Crystal & Case & Functional & Remark & Shift of the electron barrier (positive if the effective work function rises) [eV] \\
\hline
La on Ru's site in a stack of amorphous Al2O3 between Ru(0001) electrodes & in the electrode's outer plane at interface 1, at a site bonded to 1 O + 9 Ru, 10.5×10¹³ per cm² & DFT (PBEsol) & one site in one model; only its sign was checked against measurements & 0.19 \\